Simulation summary

Hf3Nb2Sn3 in P63/mcm
functional: DFT-r2SCAN
average net Bader charge per Hf atom: 1.11 e
average net Bader charge per Nb atom: 0.51 e
average net Bader charge per Sn atom: -1.45 e

AgHf$_{2}$N in No. 63
functional: DFT-r2SCAN
average net Bader charge per Hf atom: 1.54 e
average net Bader charge per Ag atom: -1.06 e
average net Bader charge per N atom: -2.03 e

Ga$_{4}$Au$_{4}$Ba in No. 137
functional: DFT-r2SCAN
average net Bader charge per Ba atom: 1.38 e
average net Bader charge per Au atom: -0.85 e
average net Bader charge per Ga atom: 0.50 e

Sn$_{2}$IrLa$_{2}$ in No. 12
functional: DFT-r2SCAN
average net Bader charge per La atom: 1.48 e
average net Bader charge per Ir atom: -1.53 e
average net Bader charge per Sn atom: -0.71 e

Tl$_{2}$Mn(H$_{2}$P$_{2}$O$_{7}$)$_{2}$·2H$_{2}$O in No. 2
functional: r²SCAN+U
average net Bader charge per Tl atom: 0.88 e
average net Bader charge per Mn atom: 1.62 e
average net Bader charge per H atom: 0.66 e
average net Bader charge per P atom: 3.87 e
average net Bader charge per O atom: -1.51 e

Y3CoAg2 in Cmmm
functional: DFT-r2SCAN
average net Bader charge per Y atom: 1.53 e
average net Bader charge per Co atom: -1.57 e
average net Bader charge per Ag atom: -1.51 e

Zn$_{2}$Pt$_{5}$Pd in No. 55
functional: DFT-r2SCAN
average net Bader charge per Pd atom: -0.04 e
average net Bader charge per Pt atom: -0.30 e
average net Bader charge per Zn atom: 0.78 e

titanium(IV) sulfite in No. 14
functional: r²SCAN+U
average net Bader charge per Ti atom: 2.46 e
average net Bader charge per S atom: 2.70 e
average net Bader charge per O atom: -1.31 e

C$_{6}$H$_{5}$O$_{3}$N in No. 11
functional: r²SCAN+rVV10
average net Bader charge per C atom: 0.45 e
average net Bader charge per H atom: 0.23 e
average net Bader charge per O atom: -1.04 e
average net Bader charge per N atom: -0.73 e

Rh$_{2}$NiSc$_{3}$ in No. 123
functional: DFT-r2SCAN
average net Bader charge per Sc atom: 1.54 e
average net Bader charge per Ni atom: -1.42 e
average net Bader charge per Rh atom: -1.60 e

Pt$_{5}$Ge in No. 12
functional: DFT-r2SCAN
average net Bader charge per Pt atom: -0.18 e
average net Bader charge per Ge atom: 0.91 e

AgK$_{3}$S$_{2}$ in No. 167
functional: r²SCAN+rVV10
average net Bader charge per K atom: 0.79 e
average net Bader charge per Ag atom: 0.07 e
average net Bader charge per S atom: -1.23 e